Q: What does r2SCAN give for the polar Pca2₁ phase of Hf0.5Zr0.5O2 with 3.12 cat.% Sr and compensating vacancies on 1.56% of O sites ((111) film, -1% biaxial strain, Zr16Hf15SrO63 SQS cell, homogeneous polarization switching via the tetragonal phase) (remark: not checked against measurements)?
A: The switching barrier is 59.4 meV per formula unit, the energy of the reversed state relative to the start, with the dopants left in place is 34.3 meV per formula unit and the spontaneous polarization (half the charge switched along c) is 49.0 μC/cm².

Q: What does LDA give for La-substituted wurtzite Zn0.67Mg0.33O (cation-site fraction 4.17%) with compensating cation vacancies (cation-site fraction 2.08%) (stress-free, single Zn29Mg16La2O48 special quasirandom structure, collective polarization reversal through the hexagonal-BN-like intermediate) (remark: not checked against measurements)?
A: The switching barrier is 43.1 meV per formula unit, the energy of the reversed state relative to the start, with the dopants left in place is 0.0 meV per formula unit and the spontaneous polarization (half the charge switched along c) is 75.7 μC/cm².

Task: estimate the HSE06 on r²SCAN+rVV10 geometries result for polar orthorhombic (Pca21) Hf0.75Zr0.25O2 with Ga on 6.25% of the cation sites and compensating vacancies on 1.56% of the O sites (stress-free, one quasi-random Hf23Zr7Ga2O63 cell, uniform polarization reversal with the polar and spacer layers swapping roles) (remark: not checked against measurements; the band's highest image may be no saddle; may be too low, as this method's own top may lie elsewhere; another path to the same state is lower).
Answer: switching barrier 29.6 meV per formula unit

Task: estimate the PBEsol result for wurtzite-phase AlN in which 12.5% of the cations are replaced by magnesium and 12.5% by hafnium, with every second basal cation layer left undoped (stress-free Al36Mg6Hf6N48 supercell, lowest-barrier unconstrained polarization reversal pathway found in 48 f.u.) (remark: not checked against measurements).
Answer: switching barrier 73.8 meV per formula unit